At the PBEsol level, Nb2O16SbTaY4 (C2) shows an enthalpy of mixing ΔH_mix from the C2 end members Y2TaNbO8 and Y2SbNbO8 of -0.887 meV/atom.